First-principles data

[PET-OMat-S (machine-learned potential)] Co4 Hf4 In1 Ir4 Zn3 (#215): mean atomic volume = 15.2 Å³/atom
[r2SCAN] Ga5 Mn2 (100) (#127), slab thickness = 8.7 Å: specific surface energy = 1.03 J m⁻²
[r2SCAN] Ga1 Mg2 (#194): DOS within ~0.2 eV of EF = 0.352 states/eV per atom
[LDA] As2 Be2 Li1 Na1 (11-20) (#164), slab thickness = 3.8 Å: ionisation energy = 4.34 eV